Calculated properties

Q: What does HSE06-D3(BJ)//r2SCAN+rVV10 give for tricarbonyl(trimethylenemethane)ruthenium adsorbed on a full inhibitor layer of HCOOH (bound by HCOOH + OH* → CHO2* + H2O; 1.4 per nm²) on methyl-terminated amorphous SiO2 with residual OH (2.8 Si-CH3 and 1.4 OH per nm²), a model of SiOCH (1.45 nm² surface unit cell) (remark: not checked against measurements; one patch of a glass that a learned potential made; the slab may have a lower form)?
A: The adsorption energy of the intact molecule, negative when bound is -0.57 eV.

Q: What does HSE06-D3(BJ)//r2SCAN+rVV10 give for H2 adsorbed on amorphous Si3N4 with 4.3 NH2 and 4.3 NH per nm², carrying the product of Mo(CO)6 → Mo(CO)5* + CO (1.16 nm² surface unit cell) (remark: not checked against measurements; one patch of a glass that a learned potential made; the slab has a lower form)?
A: The adsorption energy of the intact molecule, negative when bound is -0.12 eV.

Task: estimate the optB88-vdW//r2SCAN+rVV10 result for MoO2Cl2 adsorbed on a full inhibitor layer of acetylacetone (enol) (bound by Hacac → C5H7O2* + ½ H2; 2.5 per nm²), less one molecule per cell, on clean Ru(0001) surface (1.57 nm² surface unit cell) (remark: not checked against measurements).
Answer: adsorption energy of the intact molecule, negative when bound -2.24 eV

Task: estimate the optB88-vdW//r2SCAN+rVV10 result for bis(cyclopentadienyl)dimethylhafnium adsorbed on a full inhibitor layer of butanethiol (bound by BuSH + OH* → C4H9S* + H2O; 3.3 per nm²), less one molecule per cell, on amorphous HfO2 with 6.7 OH per nm² (1.19 nm² cell) (remark: not checked against measurements; one patch of a glass that a learned potential made).
Answer: adsorption energy of the intact molecule, negative when bound -1.04 eV